With r²SCAN, we obtain for KPdSe (P21/c) a net magnetization of 0.00 μB/atom.
Calculations on InLa2Ge2 (No. 127) with r²SCAN yield a net magnetization of 0.00 μB/atom.
Calculations on Al2BiAcO6 (No. 146) with HSE06 yield a net magnetization of 0.00 μB/atom.
With r2SCANh, we obtain for calcite-type InBO3 a net magnetization of 0.00 μB/atom.
Calculations on Zn3Ba5O (No. 129) with r2SCAN+rVV10 yield a net magnetization of 0.00 μB/atom.
With r²SCAN, we obtain for CuNi2MnMg2 (No. 63) a net magnetization of 0.70 μB/atom.
Calculations on CaAs2O6 (No. 162) with HSEsol yield a net magnetization of 0.00 μB/atom.
Calculations on Pt6YLaRb (No. 164) with r²SCAN yield a net magnetization of 0.00 μB/atom.